zinc-blende GaAs [F-43m, no. 216], Ti interstitial defect (Ti(i)), charge q = +2, electron spin 1, symmetry ≈ C_3v
functional: DD-PBE0 on HSE06 geometries
total arsenic spin population: 0.29 electrons
total gallium spin population: 0.18 electrons
total titanium spin population: 1.53 electrons